Simulation summary

With LAK on r²SCAN geometries, we obtain for a Zn atom (bonded to 4 O at 1.85 to 2.09 Å) in a-InGaZnO₄ (cooling rate 270 K/ps) (defect-free, quenched sample 2) (remark: such values missed their lab check; a learned potential made the glass) a quadrupole coupling C_Q of ⁶⁷Zn of -38.1 MHz.
Calculations on gaseous Mo(C2H4)(CO)4 (name: tetracarbonyl(ethylene)molybdenum) with ωB97M-V without VV10//ωB97X-D3(BJ) (remark: not checked against measurements) yield a mean static electronic polarizability of 20.0 Å³.
Calculations on gaseous SiMe2Cl (name: chlorodimethylsilicon) with ωB97M-V//ωB97X-D3(BJ) yield a Si 3p share of the orbital emptied by vertical ionization of 54 %, a Si 3s share of the orbital emptied by vertical ionization of 15 %, a Cl 3p share of the orbital emptied by vertical ionization of 11 %, a C 2p share of the orbital emptied by vertical ionization of 8 %, a H 1s share of the orbital emptied by vertical ionization of 7 % and a root-mean-square radius of the orbital emptied by vertical ionization of 1.8 Å.
Calculations on the reaction O-H* + SiMe3(OMe) → O-SiMe3* + MeOH (SiMe3(OMe) = methoxytrimethylsilane) on amorphous HfO₂ film surface with an areal OH density of 6.7/nm² (1.19 nm² cell, gas at 10 Pa) with transition-state theory on r²SCAN+rVV10 (remark: this method missed its lab check on sticking probabilities; one patch of a glass that a learned potential made) yield a log10 of the net rate per site in s⁻¹, ignoring competing reactions (150 °C) of -1.1, a log10 of the net rate per site in s⁻¹, ignoring competing reactions (250 °C) of -1.4, a log10 of the net rate per site in s⁻¹, ignoring competing reactions (350 °C) of -1.6 and a log10 of the net rate per site in s⁻¹, ignoring competing reactions (450 °C) of -1.8.
Calculations on a Zn atom (bonded to 4 O at 1.98 to 2.01 Å) in amorphous InZnO_x (In/Zn = 1/3) (defect-free, quenched sample 4) with r²SCAN with semicore states (remark: such values missed their lab check; a learned potential made the glass) yield a quadrupole coupling C_Q of ⁶⁷Zn of 27.4 MHz.
With r²SCAN+rVV10, we obtain for the reaction Ru(EtCp)2 → C14H17Ru* + H* (dissociative adsorption) on Ir(111), with a quarter layer of O in fcc hollows (2×2) (1.02 nm² cell) (remark: not checked against measurements) an adsorption energy before reaction (negative if bound) of -1.70 eV, a reaction energy (from the separated reactants to the product) of -0.97 eV and a reaction energy (from the separated reactants to the product, at the best site found) of -1.11 eV.
With PBE0-D3(BJ)//ωB97X-D3(BJ), we obtain for the Cl-loss channel forming Se(NCO)⁻ in DEA to gaseous SeCl(NCO) (remark: not checked against measurements) a thermochemical threshold energy at 0 K of 0.01 eV.
With r²SCAN+rVV10, we obtain for a lone Mn adatom on H/Si(111) with every first-layer Si atom bearing one H (remark: this method missed its lab check on metal adatoms; the adatom is metastable, as it's lower once it enters or rearranges the surface) an adsorption energy from the free atom (negative if bound) of -0.774 eV.
With rev-vdW-DF2, we obtain for CH₃CH(CH₃)NCCH₃ adsorbed on NiSi(111) exposing both Ni and Si atoms a net Bader charge on the adsorbate of -0.97 e, a work function change on adsorption (one adsorbate per 1.16 nm²) of -1.06 eV and a highest harmonic wavenumber of the adsorbate of 3016 cm-1.
Calculations on the reaction MoCp2H2 → C10H11Mo* + H* (by C-H scission; MoCp2H2 = bis(cyclopentadienyl)dihydridomolybdenum) at a full inhibitor layer of bis(dimethylamino)dimethylsilane (bound by SiMe2(NMe2)2 → SiC6H17N2* + ½ H2; 2.0 per nm²) on clean (110) facet of Mo (1.54 nm² cell, gas at 10 Pa) with transition-state theory on optB88-vdW//r²SCAN+rVV10 (remark: not checked against measurements; from a constrained structure, not a true saddle; the inhibitors move aside, over an unknown barrier; the top may be a constrained point on the way into the layer; with estimated vibrations) yield a log10 of the net rate per site in s⁻¹, ignoring competing reactions (150 °C) of -9.8, a log10 of the net rate per site in s⁻¹, ignoring competing reactions (250 °C) of -8.1 and a log10 of the net rate per site in s⁻¹, ignoring competing reactions (350 °C) of -6.9.
With optB86b-vdW on r²SCAN geometries, we obtain for Cu diffusion via vacancies in niobium subnitride (Nb₂N) (P-31m, no. 162) (on Nb's site, paired with a vacancy of Nb) (remark: not checked against measurements) a solute-vacancy binding energy (positive if they attract) of 0.17 eV.
Calculations on the C_O–N_O complex in ordered Hf₀.₅Zr₀.₅O₂ (Pc, no. 7) (polar orthorhombic phase, Hf and Zr in alternate (001) planes, charge +3, on the O site with 2 Hf at 2.04 to 2.13 Å and 1 Zr at 2.17 Å and the O site with 2 Hf at 2.13 to 2.25 Å and 2 Zr at 2.13 to 2.26 Å) with r2SCAN (remark: such values missed their lab check) yield an initial-state O 1s binding-energy shift from the perfect crystal (one atom 3.3 Å from the defect's centre, the higher in value of 2 sorts there) of 0.71 eV, an initial-state O 1s binding-energy shift from the perfect crystal (one atom 3.4 Å from the defect's centre) of 0.59 eV, an initial-state O 1s binding-energy shift from the perfect crystal (one atom 3.9 Å from the defect's centre) of 0.63 eV, an initial-state O 1s binding-energy shift from the perfect crystal (one atom 4.0 Å from the defect's centre) of 0.63 eV and an initial-state O 1s binding-energy shift from the perfect crystal (one atom 4.7 Å from the defect's centre) of 0.63 eV.
With ωB97X-D3(BJ), we obtain for gaseous Si(CH3)3(NHSiH2NHSiH2OCH3) a dipole moment of 1.15 D.
Calculations on a C atom (in C3H9Si; bonded to 3 H and Si; one of 3 alike) of the adsorbed product of the step SiMe3(NMe2) → SiMe3* + NMe2* on uncovered (111) face of copper (coverage 1.14 per nm²) with PBEsol ΔSCF on r²SCAN+rVV10 geometries (remark: not checked against measurements; the product may have lower forms) yield a core-level C 1s binding-energy shift (relative to C bonded to 3 H and Si in gaseous SiMe3(NMe2), after adding the adsorbate-free surface's work function) of -1.16 eV.
With RPBE on rescaled rev-vdW-DF2 geometries, we obtain for one N atom filling a monovacancy 2.2 Å beneath the Ti(0001) surface (N relaxes off the site) (remark: the same calculation in rev-vdW-DF2 missed its lab check on pure metals; magnetic, but relaxed without spin; metastable, as a structure with a displaced host atom lies over 1 eV lower) a substitution energy (N taken from gaseous NH3 minus 3/2 H2, Ti returned to solid Ti) of 0.00 eV and a segregation energy (from the like site 4.5 Å deep, negative if this site is favored) of 0.06 eV.
Calculations on H₂O* + O* → 2 OH* on the Ru(0001) surface with harmonic transition-state theory on optB88-vdW//rev-vdW-DF2 (remark: the same calculation in rev-vdW-DF2 missed its lab check on barriers) yield a log10 of the forward rate constant in s⁻¹ (200 °C, per site at unit coverages) of 7.3, a log10 of the forward rate constant in s⁻¹ (300 °C, per site at unit coverages) of 8.0, a log10 of the forward rate constant in s⁻¹ (400 °C, per site at unit coverages) of 8.6 and a log10 of the backward rate constant in s⁻¹ (300 °C, per site at unit coverages) of 10.4.
With ωB97M-V//ωB97X-D3(BJ), we obtain for the gas-phase oxidative addition Co(CH2CHCH2)(CO)2 + H2O → CoH(CH2CHCH2)(OH)(CO)2 (remark: this method missed its lab check on transition metals' reaction enthalpies; a species has a lower, rearranged form) a reaction enthalpy at 298 K of 84.5 kJ/mol, a Gibbs energy of reaction at 100 °C and 1 bar of 142.3 kJ/mol, a Gibbs energy of reaction at 200 °C and 1 bar of 157.4 kJ/mol, a Gibbs energy of reaction at 300 °C and 1 bar of 172.4 kJ/mol and a Gibbs energy of reaction at 400 °C and 1 bar of 187.0 kJ/mol.
With r²SCAN with HSE06 band edges + a polaron self-interaction correction, we obtain for Ag on Cd's site in zinc-blende CdS (F-43m) (remark: less sure for a partly filled d or f shell; may be too deep; this method missed its lab check) a transition level above valence band (0/-1) of 0.91 eV and a transition level below conduction band (0/-1) of 1.20 eV. In the lab, CdS (P63mc) shows a defect level above the valence band of 260 meV (for Ag, acceptor).
With r2SCAN, we obtain for Ni at the coincidence interface of Cu(111) with bcc Ta(110) (one solute atom per 0.78 nm², matched at 14:10 surface cells, rotated by 10.2°, Ta strained by 3.1% and -2.7%) (remark: not checked against measurements; an idealized interface, with no sites tried inside the Ta) a segregation energy from a substitutional site in bulk Cu (negative if bound) (most stable site) of -0.29 eV.
With r²SCAN+rVV10//rev-vdW-DF2, we obtain for the surface reaction Ta(CH₃O)₂_ads → Ta(CH₃O)_ads + CH₃O_ads on Al₃Ta(110), Al termination (remark: the same calculation in rev-vdW-DF2 missed its lab check; the saddle has no imaginary mode on a rigid slab; an earlier saddle may be higher) an activation barrier from the adsorbed reactant of 0.73 eV.
Calculations on ZrO₂ (Pca2₁) doped with Ti at 12.5% of the cation sublattice ((001) film at 0% biaxial strain, one quasi-random Zr28Ti4O64 cell) with r²SCAN+rVV10 yield a volume per cation site of 33.36 Å³, a mean polar displacement of the anions from their fluorite sites of 0.264 Å and a mean in-plane stress (positive if tensile) of -0.1 GPa.
With r²SCAN on HSE06 geometries, we obtain for the F_O–Vac_Si complex in α-quartz silicon dioxide (charge 0, spin 1/2, about C1 symmetry, nucleus: Si with 4 O at 1.61 to 1.62 Å, 3.29 Å from the atom with the most spin) a net spin on the atom (in its Voronoi cell) of 0.000 electrons.
With r²SCAN + Boltzmann transport, we obtain for Al-terminated θ-CuAl2(110) with 8.0 N atoms per nm², deposited at random and annealed (mean of 2 samples, cut with its top layer 1.35 Å above the next (Al) layer, termination variant 1, 163 Å² surface cell) (remark: this method missed its lab check on pure metals) a diffuseness 1 - p of electron scattering (share of drift momentum lost, 0 if specular) of 0.919, an added resistivity times thickness per surface of a thick film (averaged over current directions) of 12.03 μΩ cm nm, an added resistivity times thickness per surface of a thick film (current along [001]) of 11.23 μΩ cm nm and an added resistivity times thickness per surface of a thick film (current along [1-10]) of 12.83 μΩ cm nm.
Calculations on a Si atom (in SiH; bonded to H, and to 3 Rh of the surface) of reacted SiH3 (split into SiH (on Rh) and 2 × H (on Rh)) on uncovered (111) face of rhodium (coverage 1.01 per nm²) with PBEsol ΔSCF on r²SCAN+rVV10 geometries (remark: its lab check passed, but had no case like this; other products may be lower) yield a core-level Si 2p3/2 binding energy (from the Fermi level, calibrated to one measured line) of 99.23 eV.
Calculations on the B_C–O_C complex in 4H-carborundum (P6₃mc, no. 186) (in its lowest form at each charge) with HSE06 (remark: not checked against measurements) yield a relaxation volume (charge +1, Fermi level at the valence band top) of 3.7 Å³, a relaxation volume (charge +1, Fermi level at the conduction band bottom) of 4.1 Å³, a slope of the formation energy with tensile biaxial strain in the (001) plane (charge +1, Fermi level at the valence band top) of -102 meV/%, a slope of the formation energy with tensile strain under uniaxial stress along [100] (charge +1, Fermi level at the valence band top, minimum over orientations) of -44 meV/% and a slope of the formation energy with tensile strain under uniaxial stress along [100] (charge +1, Fermi level at the valence band top, maximum over orientations) of -33 meV/%.
With r²SCAN+rVV10, we obtain for one rhenium atom on an unsupported, defect-free monolayer of 1T-PtS₂ (at the transition state for passing through) a distance from the sheet's mid-plane of 0.49 Å, a Bader charge of Re of 1.20 e, a shortest Re-S distance of 2.21 Å, a shortest Re-Pt distance of 2.55 Å and a deformation energy of the sheet of 7.08 eV.
With harmonic transition-state theory on rev-vdW-DF2, we obtain for surface decomposition of CH₃OH* to CH₂OH* + H* on the Si termination of NbSi₂(10-12) (remark: this method missed its lab check on barriers) a log10 of the forward rate constant in s⁻¹ (200 °C) of 0.7, a log10 of the forward rate constant in s⁻¹ (300 °C) of 2.7, a log10 of the forward rate constant in s⁻¹ (400 °C) of 4.2, a log10 of the backward rate constant in s⁻¹ (300 °C, per site at unit coverages) of -0.2 and a log10 of the reaction probability per collision from the gas (300 °C) of -8.6.
Calculations on an isolated [2-1-10] wire in vacuum, 0.85 nm in diameter, of tungsten monocarbide (WC) (P-6m2, no. 187) (16 atoms per repeat, as W8C8) with RPBE on rescaled r²SCAN geometries (remark: functionals differ widely on its moments; its moments gain little, and may vanish with more k-points) yield a largest atomic magnetic moment of 0.15 μB, a lowest atomic magnetic moment (negative if opposed to the largest) of -0.02 μB and a net sum of the atomic magnetic moments (per 16-atom cell) of 0.24 μB.
With r2SCAN, we obtain for a Ga atom (bonded to 4 O; 3.37 Å from the defect) at interstitial H (charge -1; as H on metal; nearest metals Zn at 1.6 Å, Zn at 2.7 Å, Zn at 2.8 Å, Zn at 3.0 Å and Zn at 3.2 Å) in amorphous GaZnO_x (Ga/Zn = 1/5) (remark: not checked against measurements; a learned potential made the glass; usually not the lowest form at this charge; includes a lasting rearrangement of the glass; without the cell's charged background, about 0.2 eV higher per unit of positive charge; with the core hole its sign may differ) an initial-state Ga 1s binding-energy shift (relative to its element's mean in the defect-free film) of 0.18 eV and an initial-state Ga 1s binding-energy shift (relative to the same atom without the defect) of 0.07 eV.
With r²SCAN+rVV10//rev-vdW-DF2, we obtain for the OSiO* → SiO* + O* step on the Ni-terminated δ-Ni₂Si(100) slab (axes b < a < c) (remark: not checked against measurements) a reaction energy (each species adsorbed separately) of 0.37 eV.
With rev-vdW-DF2//r²SCAN+rVV10, we obtain for iPrOH adsorbed on amorphous Si3N4 with 4.3 NH2 and 4.3 NH per nm² (coverage 0.86 per nm², intact) (remark: not checked against measurements; one small patch, and a learned potential made the glass; the surface is metastable, as it has a lower form) an adsorption energy (negative if bound) of -0.81 eV.
With HSE06 (partly with r²SCAN force constants) + T-matrix and Boltzmann transport, we obtain for the point defect B_As in gallium(III) arsenide (GaAs) (charge -2, no free-carrier scattering, 1e20 defects/cm³) (remark: the same calculation in r2SCAN missed its lab check on dopants that give free carriers; the defect's scattering is probably a little low) a lattice thermal conductivity at 200 K of 50.5 W/(m K), a lattice thermal conductivity at 400 K of 26.0 W/(m K) and a lattice thermal conductivity at 600 K of 17.4 W/(m K).